DFT results

| Compound | Symmetry | System | Functional | Remark | CBM effective mass [mₑ] |
|---|---|---|---|---|---|
| HfZrTi2O8 | C2/m, monoclinic | (100)-plane biaxial strain: +1% | LAK | - | 1.04 |
| Sn3HfZr2O9 | Cmmm, orthorhombic | - | PBE | - | 0.27 |
| WSSe | Cm, monoclinic | +1.6% biaxial strain parallel to (100), zero out-of-plane strain | LDA | - | 0.50 |
| Ba2ScGaO4F2 | I4/mmm | +1% biaxial strain in the (110) plane | PBEsol | - | 0.48 |
| CaY2Ta2O9 | I4/mmm | at 4 GPa | r2SCAN | - | 0.44 |
| TiSi2O6 | C2 | +1.5% biaxial strain in the (001) plane | PBE | doubtful | 4.31 |
| cubic CsPbF3 | Pm-3m | - | PBE | - | 0.45 |
| SrPbZrHfO6 | I-4, tetragonal | - | r2SCAN | doubtful | 0.50 |
| α-BiNbO4 | - | +3% shear deformation between [100] and [010] | PBEsol | - | 0.98 |
| Ta2O5 | Cm, monoclinic | - | PBE | - | 2.28 |
| AgCd2CCl | Imma, orthorhombic | Ima2 configuration | PBE+D3(BJ) | - | 0.24 |
| HfTi3O8 | C222, orthorhombic | - | revPBE | - | 0.71 |